a Si dangling bond (backed by three O) near the interface of SiO2 on Si(110), 4.3 Å into the amorphous SiO2 from interface 2, total charge 0, reaction: Si-H + HF → Si-F + H2 by r2SCAN (remark: one path at one site in one model; the reactants have a lower arrangement; only H's modes are counted; not checked against measurements) => zero-point correction to the forward barrier (with hydrogen) -0.128 eV, zero-point correction to the forward barrier (with deuterium) -0.091 eV, zero-point correction to the reverse barrier (with hydrogen) 0.037 eV, zero-point correction to the reverse barrier (with deuterium) 0.026 eV, zero-point correction to the reaction energy (with hydrogen) -0.166 eV, zero-point correction to the reaction energy (with deuterium) -0.117 eV
an O vacancy near the interface of amorphous SiO2 on β-Ga2O3(-201), 0.4 Å into the amorphous SiO2 from interface 1, total charge 0, reaction: the O vacancy + H2 → 2 H on its cations by r2SCAN (remark: one path at one site in one model; only H's modes are counted, with one too many at the saddle; not checked against measurements) => zero-point correction to the forward barrier (with hydrogen) 0.039 eV, zero-point correction to the forward barrier (with deuterium) 0.028 eV, zero-point correction to the reverse barrier (with hydrogen) -0.045 eV, zero-point correction to the reverse barrier (with deuterium) -0.032 eV, zero-point correction to the reaction energy (with hydrogen) 0.084 eV, zero-point correction to the reaction energy (with deuterium) 0.059 eV
missing O atom near the interface of amorphous HfO2 with amorphous SiO2, atomistic model 2, 1.0 Å into the amorphous HfO2 from interface 1, total charge 0, reaction: the O vacancy + H2 → 2 H on its cations by r2SCAN (remark: one path at one site in one model; the H2 is bound to the site; the start is hardly a minimum; only H's modes are counted; not checked against measurements) => zero-point correction to the forward barrier (with hydrogen) -0.065 eV, zero-point correction to the forward barrier (with deuterium) -0.046 eV, zero-point correction to the reverse barrier (with hydrogen) 0.017 eV, zero-point correction to the reverse barrier (with deuterium) 0.012 eV, zero-point correction to the reaction energy (with hydrogen) -0.082 eV, zero-point correction to the reaction energy (with deuterium) -0.058 eV